{"compound": "Ca₂BiZrO₆", "space_group": "R3, rhombohedral", "method": "r2SCAN", "C11 [GPa]": 238, "C12 [GPa]": 112, "C13 [GPa]": 86.8, "C33 [GPa]": 157, "C44 [GPa]": 61.3, "C14 [GPa]": 1.3}